We ran r2SCAN+rVV10 with HSE06 band edges on TiN(100)/BaS(100) (remark: this method failed a lab check: a barrier's change between two metals on one substrate) and found that its Schottky barrier to the conduction band is 0.338 eV and its Schottky barrier to the valence band is 2.73 eV.
We ran r2SCAN+rVV10 on a film of Zr5Al3C(10-10) on InVO4(001) and found that its closest atomic contact across the interface is 1.87 Å and its interface dipole potential is 0.845 eV.
We ran r2SCAN+rVV10 on a film of Cu2S(100) on Ge(110), fit 3 and found that its ideal work of separation is 0.884 J/m², its closest atomic contact across the interface is 2.37 Å and its interface dipole potential is 0.424 eV.
We ran r2SCAN with HSE06 band edges on the HfSiO4/Ca3Ta interface (remark: a learned potential made the glass; doubtful) and found that its Schottky barrier to the valence band is 5.15 eV.